Simulation summary

crystal & space group & case & method & result & observed \\
\hline
half-Heusler TiNiSn & F-43m & temperature: 300, grain: 1 & r2SCAN meta-GGA & max. principal κL (300 K, BTE, r2SCAN) 17.69 W/mK; directionally averaged lattice thermal conductivity κl at 300 K for a monoisotopic composition (Peierls–Boltzmann equation, r2SCAN) 18.70 W/mK; four-phonon (4ph) share of scattering among the phonons responsible for heat transport at 300 K from the Peierls–Boltzmann equation in r2SCAN 3.2 %; phonon MFP at 50% of cumulative κL at 300 K from the Boltzmann transport equation with r2SCAN 102.9 nm; lattice thermal conductivity κa at 300 K from r2SCAN BTE calculations 17.69 W/mK; κ_lat,b (300 K, BTE, r2SCAN) 17.69 W/mK & thermal conductivity = 8 W/(m K) (half-Heusler, 298 K, total, approximate, steady state) \\
chalcopyrite ZnSnP2 & I-42d & - & r2SCAN+rVV10 & max. principal κL (300 K, BTE, r2SCAN) 41.15 W/mK & - \\
Cd5OSe4 & I-4m2 & - & r2SCAN meta-GGA & max. principal κL (300 K, BTE, r2SCAN) 3.12 W/mK & - \\
hexagonal Li2O2 & P63/mmc & - & r2SCAN meta-GGA & max. principal κL (300 K, BTE, r2SCAN) 7.33 W/mK & - \\
monoclinic SrYScTe4 & P2/m, no. 10 & - & r2SCAN meta-GGA & max. principal κL (300 K, BTE, r2SCAN) 3.31 W/mK & - \\
monoclinic Cu2CdGeSe3S & Cm, no. 8 & - & r2SCAN meta-GGA & max. principal κL (300 K, BTE, r2SCAN) 4.44 W/mK & - \\
CuScS2 & P3m1 & - & r2SCAN meta-GGA & max. principal κL (300 K, BTE, r2SCAN) 4.83 W/mK & - \\
orthorhombic ZnAl2GeN4 & Pmn21, no. 31 & temperature: 300 & r2SCAN meta-GGA & max. principal κL (300 K, BTE, r2SCAN) 75.19 W/mK; directionally averaged lattice thermal conductivity κl at 300 K for a monoisotopic composition (Peierls–Boltzmann equation, r2SCAN) 75.51 W/mK; four-phonon (4ph) share of scattering among the phonons responsible for heat transport at 300 K from the Peierls–Boltzmann equation in r2SCAN 2.6 %; phonon MFP at 50% of cumulative κL at 300 K from the Boltzmann transport equation with r2SCAN 586.8 nm; lattice thermal conductivity κa at 300 K from r2SCAN BTE calculations 74.69 W/mK; κ_lat,b (300 K, BTE, r2SCAN) 62.17 W/mK & - \\
monoclinic Cu2ZrSe2S & C2/m, no. 12 & - & r2SCAN meta-GGA & max. principal κL (300 K, BTE, r2SCAN) 2.07 W/mK & - \\
monoclinic ditin trioxide (Sn2O3) & P21/c, no. 14 & temperature: 300, grain: 20 & r2SCAN+rVV10 & max. principal κL (300 K, BTE, r2SCAN) 13.70 W/mK; directionally averaged lattice thermal conductivity κl at 300 K for a monoisotopic composition (Peierls–Boltzmann equation, r2SCAN) 9.25 W/mK; four-phonon (4ph) share of scattering among the phonons responsible for heat transport at 300 K from the Peierls–Boltzmann equation in r2SCAN 3.0 %; phonon MFP at 50% of cumulative κL at 300 K from the Boltzmann transport equation with r2SCAN 100.9 nm; lattice thermal conductivity κa at 300 K from r2SCAN BTE calculations 3.51 W/mK; κ_lat,b (300 K, BTE, r2SCAN) 10.32 W/mK & - \\
ilmenite-type magnesium metagermanate & - & temperature: 300 & r2SCAN meta-GGA & max. principal κL (300 K, BTE, r2SCAN) 18.11 W/mK; directionally averaged lattice thermal conductivity κl at 300 K for a monoisotopic composition (Peierls–Boltzmann equation, r2SCAN) 17.43 W/mK; four-phonon (4ph) share of scattering among the phonons responsible for heat transport at 300 K from the Peierls–Boltzmann equation in r2SCAN 2.7 %; phonon MFP at 50% of cumulative κL at 300 K from the Boltzmann transport equation with r2SCAN 66.3 nm; lattice thermal conductivity κa at 300 K from r2SCAN BTE calculations 18.11 W/mK; κ_lat,b (300 K, BTE, r2SCAN) 18.11 W/mK & - \\
tetragonal Ba2BiH & P4/nmm, no. 129 & - & r2SCAN meta-GGA & max. principal κL (300 K, BTE, r2SCAN) 1.94 W/mK & - \\
Ca2HoTaO6 & P21/c & - & r2SCAN meta-GGA & max. principal κL (300 K, BTE, r2SCAN) 3.39 W/mK & - \\
defect chalcopyrite zinc aluminum telluride & - & - & r2SCAN meta-GGA & max. principal κL (300 K, BTE, r2SCAN) 6.56 W/mK & - \\
rhombohedral CaHfN2 & R-3m, no. 166 & - & r2SCAN meta-GGA & max. principal κL (300 K, BTE, r2SCAN) 16.83 W/mK & - \\
trigonal SnSeS & P3m1, no. 156 & - & r2SCAN+rVV10 & max. principal κL (300 K, BTE, r2SCAN) 11.94 W/mK & - \\
Y3AlS6 & Cmc21 & - & r2SCAN+rVV10 & max. principal κL (300 K, BTE, r2SCAN) 4.35 W/mK & - \\
tetragonal ordered CdTe0.5Se0.5 & P-4m2, no. 115 & - & r2SCAN+rVV10 & max. principal κL (300 K, BTE, r2SCAN) 3.57 W/mK & - \\
orthorhombic ScAsO3 & Pnma, no. 62 & temperature: 300 & r2SCAN meta-GGA & max. principal κL (300 K, BTE, r2SCAN) 7.55 W/mK; directionally averaged lattice thermal conductivity κl at 300 K for a monoisotopic composition (Peierls–Boltzmann equation, r2SCAN) 6.63 W/mK; four-phonon (4ph) share of scattering among the phonons responsible for heat transport at 300 K from the Peierls–Boltzmann equation in r2SCAN 3.2 %; phonon MFP at 50% of cumulative κL at 300 K from the Boltzmann transport equation with r2SCAN 29.1 nm; lattice thermal conductivity κa at 300 K from r2SCAN BTE calculations 6.29 W/mK; κ_lat,b (300 K, BTE, r2SCAN) 7.55 W/mK & - \\
NaP4N7 & C2/c & - & r2SCAN meta-GGA & max. principal κL (300 K, BTE, r2SCAN) 29.04 W/mK & - \\
pyrite-type CdSe2 & - & - & r2SCAN+rVV10 & max. principal κL (300 K, BTE, r2SCAN) 1.70 W/mK & - \\
B3 magnesium telluride & - & - & r2SCAN meta-GGA & max. principal κL (300 K, BTE, r2SCAN) 18.18 W/mK & - \\
monoclinic Ag2CdGeTe4 & Pc, no. 7 & temperature: 300 & r2SCAN meta-GGA & max. principal κL (300 K, BTE, r2SCAN) 0.91 W/mK; directionally averaged lattice thermal conductivity κl at 300 K for a monoisotopic composition (Peierls–Boltzmann equation, r2SCAN) 0.86 W/mK; four-phonon (4ph) share of scattering among the phonons responsible for heat transport at 300 K from the Peierls–Boltzmann equation in r2SCAN 23.1 %; phonon MFP at 50% of cumulative κL at 300 K from the Boltzmann transport equation with r2SCAN 61.9 nm; lattice thermal conductivity κa at 300 K from r2SCAN BTE calculations 0.91 W/mK; κ_lat,b (300 K, BTE, r2SCAN) 0.82 W/mK & - \\
monoclinic praseodymium vanadate (PrVO4) & P21/c, no. 14 & - & r2SCAN meta-GGA & max. principal κL (300 K, BTE, r2SCAN) 2.69 W/mK & - \\